First-principles data

At the hybrid DFT (HSE06) level, the (101̄1) surface of Na₂Mn₃Cl₈ (R3̄m) (terminated by Cl over Cl and 2 Mn, from the bulk band edges) shows an electron affinity (EA) of 2.69 eV.
At the DFT (r2SCAN) level, the (100) surface of MnPd₅S (P4/mmm) (terminated by Pd₃S over MnPd₂) shows a work function of 4.84 eV.